Calculated properties

crystal & symmetry & theory & shear modulus [GPa] & Young's modulus [GPa] \\
\hline
CH$_{3}$NH$_{3}$Na$_{2}$InSi(BF$_{4}$)$_{2}$F$_{6}$ & P1 & r²SCAN & 3 & 8 \\